Formula  Symmetry  System  Theory  Remark  Specific surface energy [J m-2]  experimental value
Cd3S2Se  P3m1  (11-20) facet, slab thickness = 8.5 Å  GGA-PBEsol  doubtful: it includes the strain energy of another functional's geometry  0.45  -
GaAlSb2 (gallium aluminum antimonide)  Cm  (010) facet, slab thickness = 11.0 Å  MACE-MPA-0 (machine-learned potential)  -  0.25  -
Ni2GaSb  Pmn21  (100) surface, 5.5 Å film  PET-OMat-S (machine-learned potential)  -  1.11  -
TiO2  Pnma  (010) surface, 3.8 Å film  GGA-PBE  -  0.30  TiO2 (rutile, P42/mnm): mean surface energy 2.2 J/m² (surface enthalpy)
AlAsInP  P3m1  (11-20) facet, slab thickness = 8.1 Å  PBE+D3(BJ)  doubtful: it includes the strain energy of another functional's geometry  0.68  -
alumotantite (AlO4Ta)  -  (010) facet, slab thickness = 5.6 Å  GGA-PBEsol  -  0.94  -
Ge4Si2Ta3  C222  (001) facet, slab thickness = 6.7 Å  GGA-PBEsol  -  2.04  -
B1 HfN  -  (001) facet, slab thickness = 4.5 Å  GGA-PBE  -  1.49  -
zinc-blende AlP  -  (110) facet, slab thickness = 5.8 Å  rSCAN  doubtful: it includes the strain energy of another functional's geometry  1.10  -
cubic Br6Rb2Sn  -  (111) facet, slab thickness = 12.7 Å  GGA-PBEsol  doubtful: it includes the strain energy of another functional's geometry  0.11  -
BAlAsSb  R3m  (11-20) surface, 3.8 Å film  MACE-MPA-0 (machine-learned potential)  -  0.52  -
CaGe2MgSi2  R3m  (11-20) facet, slab thickness = 7.7 Å  PET-OMat-S (machine-learned potential)  -  0.80  -
CdPbSeTe  P3m1  (11-20) facet, slab thickness = 4.6 Å  PET-OMAD-S+D3(BJ) (machine-learned potential)  -  0.35  -
CaC2-type BaO2  -  (110) facet, slab thickness = 13.3 Å  r²SCAN  -  0.49  -
Li3Sb  Pm-3m  (111) surface, 4.7 Å film  MACE-MPA-0 (machine-learned potential)  -  0.40  -
GeNi2Si  Pmm2  (110) facet, slab thickness = 9.0 Å  GGA-PBEsol  -  0.98  -